Formula & Symmetry & System & Method & Result \\
\hline
Zr6TeSe5 & P-62m & - & BEEF-vdW & mean atomic volume 20.9 Å^3/atom \\
cubic Cu$_4$TiMg & F$\bar{4}$3m & V$_{Mg}^{×}$ center, 24-atom cell, from the pure elements & r2SCAN & defect formation energy 1.95 eV \\
CuAlSSe & Cc & (010) surface, 7.6 Å film & LDA & ionization potential 5.69 eV \\
PdTe2 & P-3m1 & S substituting for Te, 1 in 36 & r2SCAN & average DOS within approximately ±0.4 eV of the Fermi level 0.468 states/eV per atom \\
orthorhombic GaInBP$_3$ & Imm2 & In$_{Ga}^{×}$ center, 30-atom cell & r2SCAN & average outward relaxation of the first-neighbor shell around the defect 0.143 angstrom; largest displacement of a host atom 0.192 angstrom \\
orthorhombic AlGaCuTa & Pmmm & V$_{Ta}^{×}$ center, 32-atom cell, from the pure elements & r2SCAN & defect formation energy 1.01 eV \\
Ga4Al2In2TeSe3S4 & Cm & - & r²SCAN+D3(BJ) & harmonic mean of the directional hole effective masses 0.328 m_e \\
Ta8Co & I4/mmm & - & r2SCAN & average DOS within approximately ±0.2 eV of the Fermi level 0.927 states/eV per atom \\